Computed values

According to HSE06, ZrNbW2N2 (space group Amm2) has a density of states N(E) averaged over approximately EF ± 0.2 eV of 0.450 states/eV per atom.
At the LDA level, VZn5 (space group Cmmm) shows a density of states N(E) averaged over approximately EF ± 0.2 eV of 0.453 states/eV per atom.
According to AM05, VPt4 (space group I4/m) has a density of states N(E) averaged over approximately EF ± 0.2 eV of 1.251 states/eV per atom.
At the MS1 level, B19 WIr (space group Pmma) shows a density of states N(E) averaged over approximately EF ± 0.2 eV of 0.581 states/eV per atom and an average vF of 6.012 10⁵ m/s.
According to HSE06, TiIr2Al (space group Fm-3m) has a density of states N(E) averaged over approximately EF ± 0.2 eV of 0.795 states/eV per atom.
According to HSE06, TiNb2Mo (space group F-43m) has a density of states N(E) averaged over approximately EF ± 0.2 eV of 1.221 states/eV per atom and an average vF of 5.469 10⁵ m/s.
According to HSE06, AlBNP (space group Pmm2) (-2.4% uniaxial strain parallel to [001]) has a density of states N(E) averaged over approximately EF ± 0.2 eV of 0.136 states/eV per atom.
According to PBEsol, CaPtP (space group P63/mmc) has a density of states N(E) averaged over approximately EF ± 0.2 eV of 0.490 states/eV per atom, a Voigt–Reuss–Hill shear modulus of 39.14 GPa, a VRH Young's modulus of 104.0 GPa, a second-order elastic constant C11 of 212.9 GPa, a second-order elastic constant C12 of 140.9 GPa and a second-order elastic constant C13 of 49.22 GPa.
At the LDA level, Hf4AgSnN2 (space group P-6m2) shows a density of states N(E) averaged over approximately EF ± 0.2 eV of 0.412 states/eV per atom.
At the PBEsol level, CuAl2Se4 (space group I-42m) shows a density of states N(E) averaged over approximately EF ± 0.2 eV of 0.519 states/eV per atom, a Voigt–Reuss–Hill shear modulus of 19.55 GPa, a VRH Young's modulus of 50.83 GPa, a second-order elastic constant C11 of 59.08 GPa, a second-order elastic constant C12 of 42.28 GPa and a second-order elastic constant C13 of 28.88 GPa.
At the HSE06 level, LuB2C2 (space group I4/mcm) shows a density of states N(E) averaged over approximately EF ± 0.2 eV of 0.132 states/eV per atom.
At the LDA level, PtTi2S3Se3 (space group P3m1) shows a density of states N(E) averaged over approximately EF ± 0.2 eV of 0.225 states/eV per atom.